DFT results

At the DFT (LDA) level, the (100) surface of lithium iron chloride (LiFeCl4) (I-4) (8.4 Å film) shows a magnetization M of 0.83 μB/atom.
At the DFT-r2SCAN level, HfMnPd6 (P63/mmc) (remark: doubtful: it includes the strain energy of another functional's geometry) shows an enthalpy of formation of -0.62 eV/atom.